{"compound": "platinum sulfide PtS2", "space_group": "R-3m", "method": "HSE06 + spin-orbit coupling", "ni at 900 K [per cm³]": 8.3e+15}
{"compound": "MgZnSeS", "space_group": "P3m1", "method": "DFT-r2SCAN", "frequency of the strongest Raman-active phonon [cm^-1]": 238, "% of total integrated Raman intensity in the dominant peak": 30, "scattering efficiency of the strongest Raman line [×10⁻⁹ per cm per sr]": 55, "summed Raman efficiency ΣS_i (all peaks) [×10⁻⁹ per cm per sr]": 190, "average electronic dielectric constant": 4.88}
{"compound": "calcium manganese nitride Ca6MnN5", "space_group": "P63/mcm", "method": "DFT-r2SCAN", "Mn–N nearest-neighbor distance [Å]": 1.77, "Ca–N nearest-neighbor distance [Å]": 2.40}
{"compound": "iron aluminum silicide FeAl3Si2", "space_group": "Pbcn", "system": "T/K = 600", "method": "DFT-r2SCAN", "remark": "metallic, and in good metals electrons carry most of the heat; by r2SCAN, their part is 9.9 W/(m K) at 300 K; the lattice part leaves out scattering by electrons, so may be too high", "lattice thermal conductivity [W m⁻¹ K⁻¹]": 3.1, "κL (isotopically pure) [W m⁻¹ K⁻¹]": 3.1, "lattice contribution to the thermal conductivity with 100 nm grains [W m⁻¹ K⁻¹]": 2.6, "phonon thermal diffusivity [mm²/s]": 1.1, "isochoric heat capacity per unit volume [MJ/(m³ K)]": 2.80, "anharmonic phonon linewidth as a percentage of phonon frequency (weighted by heat capacity)": 3.5}